Relaxed structures from a DFT study of Mn on B's site in Al7BN8 (Cm)

They can include metastable forms and reference structures, such as a clean host or a free molecule. Learned potentials proposed many of the starting structures, and made any amorphous part.

A periodic cell (Al42B5MnN48, charge +4), relaxed in r2SCAN:
96
Lattice="9.7657 0 0.0055 4.8829 -9.1373 0.0027 -0.0177 0 -10.5579" pbc="T T T"
Al 4.996 -6.073 -10.552
N 8.005 -9.135 -10.525
Al 9.885 -9.136 -10.545
N 12.896 -6.1 -10.535
Al 9.882 -3.064 -10.548
N 8.018 -3.039 -10.537
Al 7.343 -7.611 -9.763
Al 2.464 -1.525 -9.764
Al 12.24 -7.585 -9.682
Al 2.483 -4.62 -9.656
Al 7.365 -4.518 -9.653
Al 7.357 -1.553 -9.685
N 5.483 -7.642 -9.633
N 10.354 -7.584 -9.645
N 10.372 -4.59 -9.626
N 5.489 -4.548 -9.628
N 5.47 -1.551 -9.649
N 10.37 -1.494 -9.631
Al 9.972 -7.585 -7.866
Al 4.863 -7.513 -7.914
Al 4.948 -4.578 -7.867
Al 9.832 -4.559 -7.865
Al 5.089 -1.551 -7.869
Al 9.745 -1.627 -7.913
N 7.931 -7.69 -7.825
N 12.755 -7.493 -7.802
N 3.036 -4.727 -7.803
N 7.921 -4.414 -7.799
N 7.872 -1.646 -7.807
N 3.05 -1.455 -7.831
N 5.537 -6.103 -6.994
N 10.586 -6.065 -6.996
B 12.214 -6.086 -6.977
N 5.703 -3.068 -7
B 7.334 -3.055 -6.981
N 10.423 -3.032 -6.989
N 0.793 -0.002 -7.017
Mn 2.528 -0.004 -7.003
N 5.505 0.001 -6.99
Al 7.373 -0.001 -6.98
Al 7.357 -5.976 -6.946
Al 2.478 -3.165 -6.946
N 12.739 -6.095 -5.404
N 7.855 -3.045 -5.407
Al 4.866 -6.087 -5.27
N 8.018 -6.095 -5.253
N 3.139 -3.047 -5.254
Al 9.749 -3.049 -5.266
N 2.995 -0.001 -5.331
N 7.986 -0.002 -5.25
Al 9.898 -6.076 -5.241
Al 5.018 -3.061 -5.245
Al 0.056 -0.003 -5.154
Al 4.997 0 -5.232
N 5.502 -7.593 -4.356
N 5.497 -4.607 -4.357
N 10.379 -4.53 -4.355
N 10.386 -1.546 -4.35
N 10.369 -7.624 -4.344
Al 12.254 -7.631 -4.345
Al 7.357 -7.486 -4.263
Al 2.491 -4.556 -4.348
Al 7.374 -4.583 -4.348
Al 2.476 -1.654 -4.265
N 5.487 -1.512 -4.346
Al 7.373 -1.509 -4.348
Al 4.947 -7.621 -2.553
Al 9.853 -7.598 -2.553
Al 4.962 -4.555 -2.576
Al 9.847 -4.579 -2.573
Al 4.972 -1.538 -2.554
Al 9.831 -1.516 -2.55
N 12.804 -7.743 -2.521
N 7.933 -7.484 -2.487
N 7.928 -4.703 -2.52
N 3.046 -4.439 -2.523
N 3.052 -1.657 -2.488
N 7.922 -1.397 -2.523
N 10.596 -9.135 -1.734
N 5.72 -6.091 -1.738
B 7.341 -6.059 -1.717
N 10.436 -6.084 -1.709
Al 12.273 -6.086 -1.702
B 2.46 -3.075 -1.716
N 5.555 -3.053 -1.711
Al 7.39 -3.05 -1.703
N 10.604 -3.043 -1.734
N 0.664 0 -1.714
Al 2.503 -0.001 -1.708
B 7.339 0.001 -1.727
N 7.87 -6.065 -0.129
N 2.99 -3.074 -0.13
N 7.858 -0.001 -0.126
Al 9.771 -6.071 -0.005
Al 4.889 -3.065 -0.007
Al 9.748 -0.001 -0.007

A periodic cell (Al42B5MnN48, charge +4, atomic moments summing to 3.4 μB), relaxed in r2SCAN with forces of up to 0.12 eV/Å left:
96
Lattice="9.7657 0 0.0055 4.8829 -9.1373 0.0027 -0.0177 0 -10.5579" pbc="T T T"
N 8.002 -9.135 -10.527
Al 9.882 -9.131 -10.537
Al 4.996 -6.076 -10.54
N 12.891 -6.091 -10.533
N 8.008 -3.039 -10.535
Al 9.878 -3.046 -10.534
Al 7.348 -7.614 -9.727
N 10.372 -7.583 -9.651
Al 12.249 -7.585 -9.662
Al 7.362 -1.55 -9.664
Al 2.464 -1.518 -9.727
N 5.485 -1.547 -9.654
N 5.48 -7.632 -9.639
Al 2.481 -4.615 -9.641
N 10.365 -4.589 -9.627
N 5.485 -4.541 -9.632
Al 7.363 -4.522 -9.642
N 10.364 -1.496 -9.633
Al 4.893 -7.55 -7.888
N 7.967 -7.617 -7.869
Al 9.928 -7.588 -7.87
Al 4.947 -4.582 -7.857
Al 9.829 -4.551 -7.85
Al 9.774 -1.585 -7.883
N 3.082 -1.524 -7.871
Al 5.043 -1.546 -7.872
N 12.764 -7.491 -7.8
N 3.034 -4.729 -7.8
N 7.915 -4.41 -7.798
N 7.877 -1.646 -7.803
N 10.378 -9.136 -6.988
N 5.536 -6.096 -6.995
N 10.591 -6.072 -6.999
B 12.214 -6.094 -6.986
Al 7.362 -6.007 -6.961
Al 2.477 -3.137 -6.961
N 5.705 -3.066 -7.003
B 7.329 -3.053 -6.987
N 10.416 -3.038 -6.989
N 0.734 -0.001 -7.014
Mn 2.546 -0.001 -7.013
Al 7.363 -0.003 -6.979
N 12.741 -6.096 -5.403
N 7.855 -3.046 -5.408
Al 4.875 -6.093 -5.276
N 8.015 -6.095 -5.255
N 3.129 -3.051 -5.254
Al 9.756 -3.045 -5.269
N 3.015 -0.004 -5.258
N 7.986 -0.005 -5.25
Al 9.893 -6.084 -5.245
Al 5.007 -3.053 -5.249
Al 0.078 -0.002 -5.196
Al 4.956 -0.001 -5.234
N 5.491 -7.591 -4.351
Al 12.265 -7.642 -4.352
Al 2.494 -4.552 -4.364
N 5.498 -4.601 -4.359
Al 7.382 -4.596 -4.361
N 10.377 -4.539 -4.356
Al 7.375 -1.507 -4.355
N 10.385 -7.626 -4.343
Al 7.358 -7.524 -4.296
Al 2.476 -1.624 -4.295
N 10.374 -1.55 -4.343
N 5.496 -1.516 -4.347
Al 4.962 -7.619 -2.567
Al 9.849 -7.597 -2.566
Al 4.964 -4.559 -2.583
Al 9.853 -4.572 -2.579
Al 4.973 -1.534 -2.568
Al 9.835 -1.512 -2.562
N 12.804 -7.751 -2.508
N 7.928 -7.477 -2.491
N 7.921 -4.703 -2.517
N 3.037 -4.44 -2.522
N 3.045 -1.67 -2.487
N 7.917 -1.395 -2.514
N 5.715 -6.089 -1.735
B 7.351 -6.07 -1.711
N 10.43 -6.086 -1.714
Al 12.276 -6.094 -1.695
B 2.466 -3.066 -1.712
N 5.547 -3.056 -1.715
Al 7.392 -3.049 -1.698
N 10.596 -3.05 -1.729
N 0.665 -0.003 -1.716
Al 2.509 0 -1.703
N 5.711 -0.001 -1.736
B 7.342 -0.001 -1.716
N 12.747 -9.136 -0.13
N 7.868 -6.064 -0.138
N 2.983 -3.072 -0.137
Al 4.88 -9.131 0
Al 9.773 -6.076 0.003
Al 4.889 -3.051 0.001

A periodic cell (Al42B5MnN48, charge +2, atomic moments summing to 1.9 μB), relaxed in r2SCAN with forces of up to 0.12 eV/Å left:
96
Lattice="9.7657 0 0.0055 4.8829 -9.1373 0.0027 -0.0177 0 -10.5579" pbc="T T T"
Al 4.996 -6.081 -10.544
N 12.892 -6.095 -10.535
Al 9.878 -3.057 -10.541
N 8.009 -3.043 -10.537
N 3.121 0 -10.53
Al 5.002 -0.001 -10.544
Al 7.348 -7.613 -9.735
N 10.369 -7.587 -9.651
Al 12.248 -7.586 -9.671
Al 2.481 -4.616 -9.65
N 5.486 -1.551 -9.653
Al 7.366 -1.553 -9.673
Al 2.465 -1.525 -9.738
N 5.483 -7.638 -9.636
N 10.369 -4.593 -9.627
N 5.486 -4.545 -9.63
Al 7.364 -4.522 -9.647
N 10.366 -1.5 -9.634
N 7.967 -7.613 -7.869
Al 9.933 -7.585 -7.872
Al 4.89 -7.549 -7.891
Al 4.948 -4.584 -7.861
Al 9.83 -4.554 -7.858
Al 5.049 -1.552 -7.875
Al 9.773 -1.59 -7.889
N 3.083 -1.523 -7.872
N 12.762 -7.492 -7.801
N 3.036 -4.727 -7.802
N 7.918 -4.411 -7.798
N 7.877 -1.644 -7.804
N 5.535 -6.099 -6.992
N 10.588 -6.072 -6.994
B 12.214 -6.088 -6.982
Al 7.361 -5.996 -6.957
Al 2.478 -3.14 -6.961
N 5.704 -3.067 -6.999
B 7.331 -3.047 -6.984
N 10.418 -3.039 -6.989
N 0.729 -0.002 -7.012
Mn 2.546 0.001 -7.014
N 5.494 0 -6.99
Al 7.365 0.001 -6.977
N 12.743 -6.094 -5.399
N 7.859 -3.043 -5.402
Al 4.872 -6.091 -5.271
N 8.011 -6.091 -5.252
N 3.128 -3.046 -5.255
Al 9.754 -3.047 -5.268
N 3.015 -0.001 -5.26
Al 9.892 -6.082 -5.241
Al 5.008 -3.057 -5.245
Al 0.071 -0.001 -5.191
Al 4.96 -0.001 -5.228
N 7.981 0 -5.248
N 5.493 -7.591 -4.35
N 5.498 -4.602 -4.357
Al 7.377 -4.588 -4.353
Al 2.494 -4.549 -4.356
N 10.38 -4.536 -4.355
N 10.38 -7.624 -4.342
Al 12.259 -7.633 -4.345
Al 7.358 -7.515 -4.286
Al 2.475 -1.623 -4.288
N 5.497 -1.515 -4.346
Al 7.377 -1.504 -4.348
N 10.376 -1.547 -4.347
Al 4.952 -7.624 -2.56
Al 9.85 -7.597 -2.559
Al 4.961 -4.558 -2.578
Al 9.844 -4.58 -2.575
Al 4.968 -1.541 -2.563
Al 9.835 -1.515 -2.557
N 12.808 -7.742 -2.514
N 7.932 -7.478 -2.489
N 7.927 -4.695 -2.52
N 3.043 -4.443 -2.523
N 3.049 -1.66 -2.492
N 7.924 -1.395 -2.516
N 5.713 -6.089 -1.735
B 7.339 -6.069 -1.717
N 10.435 -6.085 -1.71
Al 12.271 -6.09 -1.701
B 2.456 -3.069 -1.719
N 5.552 -3.053 -1.713
Al 7.388 -3.048 -1.703
N 10.596 -3.049 -1.732
N 0.669 0 -1.714
Al 2.507 -0.001 -1.708
N 5.71 -0.001 -1.737
B 7.339 0 -1.724
N 7.872 -6.064 -0.132
N 2.989 -3.074 -0.134
N 7.867 0 -0.126
Al 9.771 -6.079 -0.003
Al 4.888 -3.059 -0.006
Al 9.76 0 -0.002

A periodic cell (Al42B5MnN48, atomic moments summing to 3.7 μB), relaxed in r2SCAN:
96
Lattice="9.7657 0 0.0055 4.8829 -9.1373 0.0027 -0.0177 0 -10.5579" pbc="T T T"
Al 5 -6.082 -10.542
N 12.896 -6.094 -10.534
Al 9.883 -3.057 -10.538
N 8.013 -3.044 -10.536
N 3.119 -0.001 -10.522
Al 5.001 0.001 -10.539
Al 7.367 -7.588 -9.706
N 10.395 -7.587 -9.664
Al 12.26 -7.589 -9.665
Al 2.484 -1.55 -9.708
N 5.511 -1.548 -9.667
Al 7.376 -1.549 -9.666
N 5.482 -7.631 -9.639
Al 2.483 -4.616 -9.642
N 10.366 -4.597 -9.624
N 5.483 -4.541 -9.628
Al 7.366 -4.523 -9.64
N 10.365 -1.505 -9.635
N 7.999 -7.441 -7.967
N 3.115 -1.699 -7.969
Al 4.898 -7.574 -7.874
Al 9.868 -7.561 -7.894
Al 4.939 -4.584 -7.853
Al 4.986 -1.576 -7.896
Al 9.78 -1.564 -7.869
N 12.754 -7.503 -7.8
N 3.028 -4.762 -7.794
Al 9.822 -4.554 -7.85
N 7.911 -4.378 -7.791
N 7.869 -1.637 -7.802
N 5.534 -6.093 -6.993
N 10.594 -6.076 -7
B 12.215 -6.093 -6.995
Al 7.377 -6.006 -6.989
Al 2.492 -3.134 -6.99
N 5.71 -3.061 -7.003
B 7.331 -3.045 -6.999
N 10.416 -3.045 -6.989
N 0.635 0 -7.016
Mn 2.565 -0.003 -7.02
N 5.427 0 -6.991
Al 7.329 -0.001 -6.974
N 12.752 -6.097 -5.392
N 7.869 -3.04 -5.396
Al 4.88 -6.093 -5.274
N 8.007 -6.091 -5.252
Al 9.889 -6.09 -5.251
N 3.126 -3.045 -5.255
Al 5.007 -3.046 -5.253
Al 9.762 -3.044 -5.269
Al 0.083 0 -5.218
Al 4.903 0.001 -5.192
N 7.973 -0.001 -5.245
N 3.041 -0.001 -5.064
N 5.499 -4.595 -4.36
Al 7.379 -4.589 -4.366
Al 2.497 -4.547 -4.368
N 10.382 -4.542 -4.357
N 5.485 -7.586 -4.342
N 10.398 -7.615 -4.335
Al 12.265 -7.633 -4.348
Al 7.372 -7.549 -4.285
Al 2.489 -1.589 -4.285
N 5.515 -1.52 -4.337
Al 7.383 -1.505 -4.349
N 10.368 -1.55 -4.34
Al 4.955 -7.621 -2.562
Al 9.843 -7.591 -2.563
Al 4.96 -4.56 -2.583
Al 9.841 -4.575 -2.58
Al 4.961 -1.546 -2.565
Al 9.84 -1.516 -2.559
N 12.808 -7.745 -2.508
N 7.926 -7.454 -2.47
N 7.927 -4.68 -2.532
N 3.046 -4.459 -2.534
N 3.044 -1.684 -2.472
N 7.928 -1.394 -2.51
N 10.589 -9.136 -1.736
N 5.71 -6.084 -1.736
B 7.353 -6.074 -1.711
N 10.437 -6.079 -1.712
Al 12.274 -6.092 -1.7
B 2.471 -3.068 -1.712
N 5.554 -3.057 -1.713
N 10.593 -3.052 -1.731
Al 7.391 -3.047 -1.702
N 0.673 0.001 -1.715
Al 2.513 -0.001 -1.701
B 7.344 -0.001 -1.72
N 7.869 -6.051 -0.154
N 2.986 -3.088 -0.155
N 7.883 -0.002 -0.129
Al 9.768 -6.085 -0.002
Al 4.886 -3.052 -0.004
Al 0.011 0 0

A periodic cell (Al42B5MnN48, charge -2, atomic moments summing to 4.1 μB), relaxed in r2SCAN with forces of up to 0.15 eV/Å left:
96
Lattice="9.7657 0 0.0055 4.8829 -9.1373 0.0027 -0.0177 0 -10.5579" pbc="T T T"
Al 4.88 -3.039 -10.55
Al 4.998 -6.084 -10.532
Al 9.763 -6.099 -10.548
N 12.895 -6.121 -10.522
Al 9.881 -3.053 -10.529
N 8.012 -3.017 -10.524
N 3.132 -0.001 -10.525
Al 5.023 0.001 -10.55
Al 9.729 -0.001 -10.519
Al 7.382 -7.588 -9.685
N 10.423 -7.597 -9.675
Al 2.501 -1.552 -9.687
N 5.539 -1.54 -9.678
Al 12.3 -7.675 -9.619
N 5.497 -7.62 -9.638
Al 2.489 -4.63 -9.633
N 10.367 -4.6 -9.623
N 5.485 -4.537 -9.626
Al 7.372 -4.508 -9.629
Al 7.416 -1.463 -9.623
N 10.381 -1.518 -9.635
N 8.064 -7.403 -7.991
N 3.183 -1.736 -7.993
Al 4.839 -7.601 -7.875
Al 9.905 -7.566 -7.89
Al 5.024 -1.571 -7.893
Al 9.721 -1.535 -7.873
N 3.021 -4.729 -7.786
Al 4.931 -4.592 -7.846
Al 9.814 -4.546 -7.843
N 7.906 -4.41 -7.782
N 12.719 -7.367 -7.741
N 7.835 -1.77 -7.744
Al 7.411 -0.001 -7.063
N 5.347 -9.136 -7.011
N 5.53 -6.108 -6.996
B 12.208 -6.058 -6.998
Al 7.379 -6.038 -6.997
N 10.585 -6.045 -6.986
Al 2.495 -3.1 -7.001
N 5.703 -3.092 -6.988
B 7.325 -3.081 -6.998
N 10.413 -3.028 -6.994
Mn 2.536 -0.001 -7.027
N 5.501 0.001 -7.001
N 12.756 -6.068 -5.366
N 7.873 -3.07 -5.37
Al 4.88 -6.101 -5.276
Al 9.877 -6.081 -5.253
Al 4.995 -3.056 -5.255
Al 9.763 -3.037 -5.273
N 7.935 -0.001 -5.25
N 7.996 -6.095 -5.242
N 3.114 -3.044 -5.246
Al 0.039 0 -5.241
Al 4.928 0 -5.221
N 3.094 -0.001 -5.011
Al 12.256 -7.622 -4.377
N 5.495 -4.601 -4.35
Al 7.376 -4.595 -4.352
Al 2.493 -4.543 -4.356
Al 7.373 -1.516 -4.38
N 5.485 -7.597 -4.343
Al 7.375 -7.569 -4.287
N 10.395 -7.6 -4.343
N 10.378 -4.536 -4.347
Al 2.491 -1.569 -4.291
N 5.513 -1.537 -4.346
N 10.368 -1.54 -4.34
N 12.806 -7.732 -2.551
Al 4.952 -7.627 -2.566
Al 9.835 -7.591 -2.578
Al 4.957 -4.562 -2.575
Al 9.84 -4.575 -2.573
Al 4.951 -1.546 -2.581
Al 9.835 -1.51 -2.563
N 7.925 -1.407 -2.554
N 7.919 -7.444 -2.462
N 7.926 -4.677 -2.517
N 3.044 -4.462 -2.52
N 3.035 -1.696 -2.466
N 10.572 -9.136 -1.772
B 7.35 -0.001 -1.775
N 5.703 -6.084 -1.729
B 7.358 -6.074 -1.698
N 10.434 -6.084 -1.711
Al 12.275 -6.111 -1.692
B 2.475 -3.066 -1.701
N 5.551 -3.052 -1.714
N 10.586 -3.052 -1.726
Al 7.392 -3.028 -1.694
N 0.669 0.001 -1.703
Al 2.51 -0.001 -1.693
N 7.87 -0.001 -0.278
N 7.875 -6.044 -0.153
N 2.992 -3.095 -0.156

A periodic cell (Al42B5MnN48, charge -4, atomic moments summing to 3.9 μB), relaxed in r2SCAN with forces of up to 0.27 eV/Å left:
96
Lattice="9.7657 0 0.0055 4.8829 -9.1373 0.0027 -0.0177 0 -10.5579" pbc="T T T"
N 7.981 -3.078 -10.523
Al 9.855 -3.05 -10.536
Al 4.827 -3.034 -10.55
Al 4.996 -0.013 -10.548
N 10.412 -7.601 -9.695
Al 12.267 -7.58 -9.731
Al 2.475 -4.585 -9.705
N 5.521 -1.55 -9.661
Al 7.343 -7.682 -9.616
N 5.441 -7.608 -9.646
Al 7.357 -4.567 -9.629
N 10.349 -4.601 -9.646
N 5.472 -4.538 -9.626
Al 7.372 -1.576 -9.638
N 10.307 -1.514 -9.63
Al 2.451 -1.423 -9.572
N 8.089 -7.313 -7.985
Al 4.861 -7.58 -7.866
Al 9.898 -7.565 -7.904
N 12.726 -7.489 -7.883
N 3.016 -4.759 -7.869
Al 9.813 -4.56 -7.862
N 3.213 -1.813 -7.938
Al 5.014 -1.571 -7.871
Al 4.921 -4.585 -7.849
N 7.904 -4.367 -7.78
N 7.844 -1.67 -7.783
Al 9.753 -1.541 -7.849
Mn 7.366 -9.131 -7.228
B 12.216 -6.094 -7.081
N 5.276 -9.128 -6.999
N 10.395 -9.129 -6.993
N 5.524 -6.09 -6.974
N 10.586 -6.06 -7.033
Al 7.375 -6.004 -6.971
Al 2.508 -3.166 -6.973
N 5.723 -3.076 -6.984
B 7.333 -3.042 -6.994
N 10.419 -3.049 -6.995
Al 12.286 -9.108 -6.946
N 12.728 -6.105 -5.604
N 7.89 -3.032 -5.375
Al 9.915 -6.093 -5.263
Al 9.789 -3.051 -5.26
Al 4.929 -9.133 -5.219
Al 9.798 -9.125 -5.211
N 12.819 -9.091 -5.168
Al 4.819 -6.1 -5.22
N 8.02 -6.08 -5.24
N 3.115 -3.112 -5.215
Al 4.991 -3.053 -5.246
N 3.089 -0.013 -5.041
N 5.509 -7.609 -4.352
N 5.522 -4.578 -4.362
N 10.403 -4.552 -4.353
Al 7.39 -7.582 -4.308
N 10.42 -7.603 -4.335
Al 12.324 -7.489 -4.257
Al 2.565 -4.698 -4.272
Al 7.389 -4.588 -4.347
Al 2.498 -1.584 -4.307
N 5.509 -1.531 -4.334
Al 7.372 -1.488 -4.33
N 10.364 -1.547 -4.335
Al 4.854 -7.551 -2.597
Al 9.866 -7.603 -2.569
Al 4.846 -4.631 -2.608
Al 9.873 -4.566 -2.574
Al 4.922 -1.569 -2.566
Al 9.819 -1.493 -2.555
N 7.938 -7.436 -2.479
N 7.946 -4.691 -2.518
N 3.013 -1.622 -2.473
N 7.912 -1.475 -2.492
N 12.748 -7.958 -2.395
N 2.971 -4.229 -2.411
Al 12.347 -6.085 -1.902
N 5.529 -9.093 -1.725
Al 7.376 -9.096 -1.718
N 5.741 -6.083 -1.721
B 7.365 -6.095 -1.698
N 10.46 -6.083 -1.725
N 5.512 -3.098 -1.716
Al 7.355 -3.096 -1.693
B 2.46 -2.969 -1.668
N 10.544 -3.007 -1.713
N 5.681 -0.05 -1.735
B 7.334 -0.081 -1.693
N 7.865 -6.091 -0.138
N 12.902 -6.071 -0.065
N 2.946 -2.986 -0.098
N 7.879 -0.053 -0.089
Al 4.883 -9.132 0.002
N 8.042 -9.128 -0.016
Al 5.003 -6.073 -0.002
Al 9.767 -6.109 -0.019

A periodic cell (Al42B5MnN48, charge -3, atomic moments summing to 4.5 μB), relaxed in r2SCAN with forces of up to 0.32 eV/Å left:
96
Lattice="9.7657 0 0.0055 4.8829 -9.1373 0.0027 -0.0177 0 -10.5579" pbc="T T T"
Al 4.997 -6.09 -10.526
Al 9.775 -6.105 -10.543
N 12.896 -6.15 -10.507
Al 4.892 -3.033 -10.544
N 8.013 -2.988 -10.509
Al 9.88 -3.047 -10.523
N 3.147 -0.001 -10.525
Al 9.682 0 -10.482
Al 7.395 -7.588 -9.682
N 10.437 -7.599 -9.674
Al 2.513 -1.552 -9.684
N 5.553 -1.538 -9.678
Al 12.336 -7.77 -9.572
N 5.519 -7.612 -9.64
Al 2.492 -4.646 -9.629
N 10.368 -4.599 -9.622
N 5.487 -4.538 -9.624
Al 7.376 -4.491 -9.625
N 10.402 -1.525 -9.636
Al 7.451 -1.368 -9.574
N 8.078 -7.413 -7.987
N 3.198 -1.727 -7.989
Al 4.802 -7.627 -7.891
Al 9.928 -7.562 -7.889
Al 5.047 -1.575 -7.892
Al 9.683 -1.509 -7.888
N 3.018 -4.701 -7.782
Al 4.925 -4.602 -7.843
Al 9.809 -4.537 -7.841
N 7.904 -4.438 -7.778
N 12.703 -7.289 -7.693
N 7.817 -1.849 -7.696
Al 7.441 -0.001 -7.167
N 5.525 -6.127 -7.001
Al 7.373 -6.057 -6.999
N 10.575 -6.023 -6.976
B 12.209 -6.021 -6.977
Al 2.49 -3.082 -7.002
N 5.692 -3.115 -6.978
B 7.326 -3.119 -6.977
N 10.407 -3.01 -7
N 0.48 0.001 -7.003
Mn 2.536 -0.001 -7.029
N 5.511 0.001 -7.007
N 7.873 -3.095 -5.352
Al 4.875 -6.105 -5.279
Al 9.867 -6.074 -5.253
N 12.755 -6.043 -5.348
Al 4.985 -3.065 -5.255
Al 9.759 -3.032 -5.277
N 7.929 -0.001 -5.292
N 7.986 -6.099 -5.236
N 3.104 -3.038 -5.24
Al 0.029 0.001 -5.246
Al 4.938 0 -5.234
N 3.102 -0.001 -5.006
N 10.392 -7.595 -4.354
Al 12.255 -7.621 -4.413
N 5.509 -1.542 -4.356
Al 7.371 -1.517 -4.415
N 5.485 -7.6 -4.34
Al 7.372 -7.575 -4.285
N 5.488 -4.607 -4.342
Al 7.369 -4.602 -4.338
Al 2.487 -4.536 -4.342
N 10.371 -4.532 -4.34
Al 2.487 -1.564 -4.288
N 10.367 -1.537 -4.338
N 12.803 -7.72 -2.593
Al 4.945 -7.631 -2.562
Al 9.83 -7.59 -2.589
Al 4.954 -4.564 -2.566
Al 9.836 -4.573 -2.565
Al 4.947 -1.547 -2.59
Al 9.83 -1.505 -2.56
N 7.922 -1.419 -2.596
N 7.915 -7.443 -2.46
N 7.923 -4.674 -2.506
N 3.04 -4.464 -2.509
N 3.031 -1.696 -2.464
N 10.556 -9.136 -1.801
B 7.35 -0.001 -1.829
N 5.545 -9.136 -1.685
N 5.703 -6.085 -1.726
B 7.36 -6.07 -1.69
N 10.435 -6.087 -1.714
Al 12.279 -6.129 -1.68
B 2.477 -3.069 -1.693
N 10.585 -3.051 -1.723
N 5.551 -3.05 -1.715
Al 7.394 -3.01 -1.681
Al 2.504 -0.001 -1.681
N 7.85 -0.001 -0.391
N 7.885 -6.038 -0.151
N 3.002 -3.101 -0.154
Al 5.066 0.001 0.002

A periodic cell (Al42B5MnN48, charge -1, atomic moments summing to 4.5 μB), relaxed in r2SCAN with forces of up to 0.13 eV/Å left:
96
Lattice="9.7657 0 0.0055 4.8829 -9.1373 0.0027 -0.0177 0 -10.5579" pbc="T T T"
Al 5.002 -6.082 -10.54
N 12.898 -6.09 -10.536
Al 9.886 -3.056 -10.535
N 8.015 -3.048 -10.539
Al 0.003 0 -10.549
N 3.118 -0.001 -10.521
Al 5.001 0.001 -10.539
Al 7.374 -7.585 -9.689
N 10.404 -7.59 -9.676
Al 12.26 -7.587 -9.664
Al 2.492 -1.554 -9.692
Al 7.376 -1.552 -9.666
N 5.52 -1.546 -9.678
N 5.483 -7.627 -9.635
Al 2.484 -4.614 -9.638
N 10.365 -4.599 -9.623
N 5.482 -4.539 -9.626
Al 7.366 -4.525 -9.636
N 10.367 -1.51 -9.632
N 8.05 -7.39 -7.995
N 3.167 -1.749 -7.997
Al 4.873 -7.587 -7.863
Al 9.885 -7.571 -7.89
Al 5.002 -1.567 -7.893
Al 9.755 -1.551 -7.86
N 12.734 -7.477 -7.81
N 3.025 -4.764 -7.792
Al 4.936 -4.582 -7.848
Al 9.819 -4.555 -7.845
N 7.908 -4.376 -7.789
N 7.85 -1.662 -7.812
N 5.342 -9.136 -7.017
N 5.534 -6.096 -6.997
N 10.597 -6.068 -6.996
B 12.209 -6.092 -7.007
Al 7.382 -6.017 -6.998
Al 2.499 -3.122 -7.001
N 5.714 -3.068 -6.999
B 7.325 -3.048 -7.01
N 10.417 -3.041 -6.994
Mn 2.533 0.001 -7.027
N 5.489 0 -6.991
Al 7.377 -0.001 -6.972
N 12.757 -6.098 -5.388
N 7.874 -3.041 -5.391
Al 4.884 -6.1 -5.277
N 8.005 -6.092 -5.252
Al 9.887 -6.089 -5.253
N 3.122 -3.046 -5.255
Al 5.003 -3.049 -5.255
Al 9.766 -3.037 -5.274
Al 0.055 0.001 -5.236
Al 4.917 0 -5.206
N 7.947 0 -5.213
N 3.086 0 -5.014
N 5.5 -4.598 -4.36
Al 7.381 -4.59 -4.372
Al 2.498 -4.549 -4.375
N 10.383 -4.538 -4.357
N 5.486 -7.592 -4.341
Al 7.379 -7.564 -4.289
N 10.401 -7.604 -4.331
Al 12.26 -7.629 -4.342
Al 2.496 -1.573 -4.292
N 5.519 -1.532 -4.334
Al 7.378 -1.509 -4.345
N 10.37 -1.545 -4.34
Al 4.957 -7.623 -2.565
Al 9.838 -7.591 -2.568
Al 4.958 -4.563 -2.585
Al 9.84 -4.574 -2.582
Al 4.955 -1.546 -2.57
Al 9.841 -1.514 -2.563
N 12.809 -7.743 -2.5
N 7.922 -7.447 -2.463
N 7.927 -4.677 -2.536
N 3.045 -4.462 -2.539
N 3.039 -1.693 -2.467
N 7.929 -1.397 -2.502
N 10.587 -9.136 -1.739
N 5.707 -6.084 -1.736
B 7.355 -6.077 -1.708
N 10.434 -6.078 -1.712
Al 12.272 -6.09 -1.699
B 2.472 -3.064 -1.71
N 5.55 -3.058 -1.714
N 10.589 -3.052 -1.732
Al 7.389 -3.049 -1.701
N 0.674 0 -1.712
Al 2.514 -0.001 -1.7
B 7.348 -0.002 -1.715
N 7.866 -6.048 -0.159
N 2.983 -3.091 -0.162
N 7.892 -0.002 -0.126
Al 9.766 -6.089 0.002
Al 4.883 -3.048 0
